Within HSE06, W_Hf-V_O in ordered Hf0.5Zr0.5O2 in Pc (an ordered alloy, in its lowest form at each charge) (remark: not checked against measurements) is found to have a relaxation volume in charge state +3 with the Fermi level at the valence band maximum of -1.4 Å³ and a V_rel (q = +3, EF = CBM) of 3.8 Å³. the reaction CH2C(CH2)NCHCHN* → CH2C(CH2)N* + CHCHN* on Al-terminated NiAl(100) was studied in rev-vdW-DF2 (remark: this method missed its lab check), where its activation energy (Ea) relative to the adsorbed reactant state equals 1.24 eV. Within RPBE//rev-vdW-DF2, I adatom on C6H6-precovered (1.8 per nm²), Si-terminated tetragonal MoSi2(112) (1.65 nm² cell) (remark: the same calculation in rev-vdW-DF2 missed its lab check on clean surfaces; an adsorbed state may be short-lived; the clean surface's cell may differ in width) is found to have a change in adsorption energy relative to the clean surface (positive = weaker binding) of 0.23 eV. An ordered monolayer of the thiol C8H18S (R-SH → RS* + H*, R = octyl, H* on a surface anion) on bare (010) facet of the β polymorph of Ga2O3 (1.46 molecules per nm², 1 per cell) was studied in rev-vdW-DF2 (remark: this kind of calculation missed its lab check; such changes were mostly too negative), where its change in work function after coating, taken as the vacuum-level step with band bending neglected equals -1.31 eV. The reaction Al* + 3 F* + DME(g) → Al vacancy + AlF3(DME)(g) (DME = 1,2-dimethoxyethane) at a top Al atom (originally bonded to 6 F) on (01-12) surface of α-AlF3 at its hexacoordinate site (1.92 nm² cell) was studied in RPBE//r2SCAN+rVV10 (remark: not checked against measurements), where its net reaction energy per atom removed equals 2.42 eV. An O atom (bonded to 1 Ga and 3 Zn; 3.16 Å from the defect) at an O vacancy with one H 2.4 Å away (charge -1; as H on metal; the missing O was bonded to 4 Zn; the metals nearest to the vacant site are Zn at 1.6 Å, Zn at 1.6 Å, Zn at 1.8 Å, Zn at 2.3 Å and Zn at 3.2 Å) in amorphous gallium zinc oxide with an atomic Ga:Zn ratio of 1:5 was studied in r2SCAN (remark: such values missed their lab check; a learned potential made the glass; the structure isn't a minimum in HSE06; it may ionize in a larger cell; metals trap two of the electrons, and in HSE06 such forms are almost never as stable as charge +1), where its ¹⁷O quadrupole coupling C_Q (eQV_zz/h) equals 3.34 MHz and its EFG tensor asymmetry equals 0.69. Within r2SCAN, a Zn atom (bonded to 3 O; to 4 O without the defect; 2.95 Å from the defect) at interstitial H (charge -1; as a hydroxyl; nearest metals Zn at 2.5 Å, Zn at 2.6 Å, In at 2.7 Å, In at 2.8 Å and In at 2.9 Å) in amorphous indium zinc oxide with an atomic In:Zn ratio of 2:1 (remark: not checked against measurements; a learned potential made the glass; metals trap two of the electrons, and in HSE06 such forms are almost never as stable as charge +1; includes a lasting rearrangement of the glass; without the cell's charged background, about 0.2 eV higher per unit of positive charge; with the core hole its sign may differ) is found to have an initial-state Zn 1s binding energy relative to the average for zinc in the defect-free film of 0.87 eV and a defect-induced initial-state shift in the Zn 1s binding energy of the same atom of 0.61 eV. the decomposition of (CH3)2NNH2* into CH3N(CH2)NH2* and H* over Rh(111) with MeCp preadsorbed at 1.9 × 10¹⁴ cm⁻² (1.57 nm² cell) was studied in harmonic transition-state theory on optB88-vdW//rev-vdW-DF2 (remark: the same calculation in rev-vdW-DF2 missed its lab check on clean surfaces' barriers; may be too fast, as any rise to the separated fragments isn't counted), where its decadic logarithm of the forward rate coefficient in s⁻¹ at 200 °C equals 5.2, its decadic logarithm of the forward rate coefficient in s⁻¹ at 300 °C equals 6.5 and its decadic logarithm of the forward rate coefficient in s⁻¹ at 400 °C equals 7.4.